| Formula | Theory | Theoretical band gap [eV] |
|---|---|---|
| diamond-cubic germanium | HSE06 hybrid DFT | 0.3 |